How well do first-principles methods describe Co(SCN)2 (C2/m)?

### Formation energy
| source | value | notes |
|---|---|---|
| r2SCAN | 0.139 eV/atom | calculated |
| rev-vdW-DF2 | 0.109 eV/atom | calculated |
| r²SCAN+rVV10 | 0.13 eV/atom | calculated |
| LDA | 0.065 eV/atom | calculated |
| measured | 101 kJ/mol, or 0.15 eV/atom | formation enthalpy, 298 K |